First-principles data

the Ag(Ir) alloy at 550 K was studied in DFT-r2SCAN, where its Gibbs free energy of grain boundary segregation equals 0.00100 eV, its E_seg at the most stable site equals -0.012 eV and its volume increase per atom of solute in solid solution equals -4.50 Å^3.

Ge in Ag at 800 K was studied in DFT-r2SCAN, where its Gibbs free energy of grain boundary segregation equals -0.226 eV, its E_seg at the most stable site equals -0.431 eV and its volume increase per atom of solute in solid solution equals 0.09 Å^3.

Within DFT-r2SCAN, the Cu(Zr) alloy at 550 K is found to have a Gibbs free energy of grain boundary segregation of -1.05 eV, an E_seg at the most stable site of -1.22 eV and a volume increase per atom of solute in solid solution of 11.8 Å^3.

the Ni(W) alloy at 600 K was studied in DFT-r2SCAN, where its Gibbs free energy of grain boundary segregation equals -0.230 eV, its E_seg at the most stable site equals -0.294 eV and its volume increase per atom of solute in solid solution equals 5.21 Å^3.

the Cu(Co) alloy at 600 K was studied in DFT-r2SCAN, where its Gibbs free energy of grain boundary segregation equals -0.070 eV, its E_seg at the most stable site equals -0.074 eV and its volume increase per atom of solute in solid solution equals 0.419 Å^3.

the Al(Sn) alloy at 550 K was studied in DFT-r2SCAN, where its Gibbs free energy of grain boundary segregation equals -0.681 eV, its E_seg at the most stable site equals -0.892 eV and its volume increase per atom of solute in solid solution equals 11.1 Å^3.

Within DFT-r2SCAN, Br in Cu at 600 K is found to have a Gibbs free energy of grain boundary segregation of -1.12 eV, an E_seg at the most stable site of -1.35 eV and a volume increase per atom of solute in solid solution of 11.8 Å^3.

Au in Ag at 800 K was studied in DFT-r2SCAN, where its Gibbs free energy of grain boundary segregation equals -0.088 eV, its E_seg at the most stable site equals -0.073 eV and its volume increase per atom of solute in solid solution equals 0.170 Å^3.